Formula	Symmetry	Case	Method	Remark	Formation energy [eV]
CoNiRuV	Pmmm	neutral antisite Co on the Ru sublattice (Co<sub>Ru</sub>), 32 atoms per supercell, pure elements as reference	r2SCAN	doubtful	0.2
La2Rh4AlGe3	P-4m2	neutral Al vacancy, 40-atom cell, from the pure elements	PBEsol	-	1.8
Ag<sub>2</sub>BiPd<sub>5</sub>	C2/m	neutral antisite Bi on the Ag sublattice (Bi<sub>Ag</sub>), 32 atoms per supercell, pure elements as reference	PBEsol	-	-0.4
SrNiTeO6	P312	neutral Ar interstitial, 27-atom cell, from the pure elements	HSE06	-	4.2
Cu<sub>2</sub>MoPt<sub>9</sub>	P4/mmm	neutral Pt vacancy (V<sub>Pt</sub>) (site 3 of 4), 48 atoms per supercell, pure elements as reference	PBEsol	-	1.7
Co<sub>3</sub>Sn<sub>2</sub>	R-3m	neutral Sn vacancy (V<sub>Sn</sub>) (6-fold site), Co-rich limit, 30-atom supercell	r2SCAN+rVV10	doubtful: it includes the strain energy of another functional's geometry	2.1
BaMg2S3	Immm	neutral Ba vacancy, 30-atom cell, from the pure elements	vdW-DF2	doubtful	6.6
Ge<sub>2</sub>Ir<sub>2</sub>TaV	Pm	neutral Ir vacancy (Vac<sub>Ir</sub>) (site 6 of 8), 48 atoms per supercell, pure elements as reference	PBEsol	-	3.6
AgCo<sub>4</sub>Ni<sub>3</sub>	P2/m	neutral Co vacancy (V<sub>Co</sub>) (next to 4 Ag, 6 Co and 2 Ni), 32 atoms per supercell, pure elements as reference	MACE-MPA-0 (machine-learned potential)	-	0.6
La2TiIr3Si4	P-4m2	neutral Ir vacancy (5-fold site), 30-atom cell, from the pure elements	r2SCAN+SOC	doubtful: it includes the strain energy of another functional's geometry	2.3
ZrSSe	Pmn21	neutral S vacancy (site 2 of 2), 24-atom cell, from the pure elements	HSE06+D3(BJ)	doubtful: it includes the strain energy of another functional's geometry	4.6
BaMnP<sub>2</sub>Rh	I-4m2	neutral P vacancy (V<sub>P</sub>), 25 atoms per supercell, pure elements as reference	HSE06	doubtful: it includes the strain energy of another functional's geometry	-3.2
PdIn6	P4/mmm	neutral In vacancy (site 1 of 3), 28-atom cell, Pd-rich	r2SCAN	-	-0.1
CTaTi	P3m1	neutral antisite Ti on the Ta sublattice (Ti<sub>Ta</sub>), 27 atoms per supercell, pure elements as reference	LDA	doubtful: it includes the strain energy of another functional's geometry	0.0
IrInO4	I41md	neutral In vacancy, 24-atom cell, from the pure elements	vdW-DF-cx	-	5.6
Al<sub>3</sub>As<sub>4</sub>In<sub>3</sub>Sb<sub>2</sub>	Cm	neutral antisite Sb on the In sublattice (Sb<sub>In</sub>) (next to 3 As and 1 Sb), 36 atoms per supercell, pure elements as reference	PET-OMAD-S (machine-learned potential)	-	1.4